Calculations on the etch step H2O2(g) → H2O (near the surface, with no covalent bond to it) + O (on a further Si), with the surface's Si-Si parted, and Si-H formed (the first reaction of H2O2 near the Si-Si back bond of (*Si)3Si(OH)) on H-terminated Si(111) (one H per surface Si atom) (simulation box with 1.15 nm² in-plane area) with r²SCAN+rVV10 (remark: its k-points omit Γ, so the gap may be too wide) yield a calculated pre-reaction bandgap of the thin slab with surface states of 1.42 eV, a calculated thin-slab bandgap (transition state, surface states included) of 0.31 eV and a calculated E$_g$ of the thin slab with adsorbed products, surface states included of 1.40 eV. With r²SCAN+rVV10, we obtain for the etch step (*N)2(*NH)SiCl + HCl(g) → (*N)(*NH)SiCl2 + *NH (HCl breaking the Si-N back bond (to *N)) on β-Si$_3$N$_4$(0001) slab capped with 6.0 NH$_2$/nm² and 6.0 NH/nm² (simulation box with 1.50 nm² in-plane area) a calculated pre-reaction bandgap of the thin slab with surface states of 3.91 eV and a calculated E$_g$ of the thin slab with adsorbed products, surface states included of 3.97 eV.